In4Sn5 [C2/m, monoclinic] / r2SCAN / nearest-neighbour spacing d(Sn–Sn): 2.96 Å / In–Sn nearest-neighbor distance: 3.01 Å
C10H22N2O [C2/c, monoclinic] / r2SCAN+rVV10 / H–O nearest-neighbor distance: 0.99 Å / H–N nearest-neighbor distance: 1.02 Å / C–H nearest-neighbor distance: 1.09 Å
BiIn6Mg5 [Immm, orthorhombic] / r2SCAN / interband ε2 at 0.5 eV: 196 / interband ε2 at 0.75 eV: 98 / interband ε2 at 1 eV: 70 / interband ε2 at 1.25 eV: 61 / interband ε2 at 1.5 eV: 39 / interband ε2 at 2 eV: 19
CoSSe2Y4 [P2/m, monoclinic] / r2SCAN / V/N: 23.3 Å³ per atom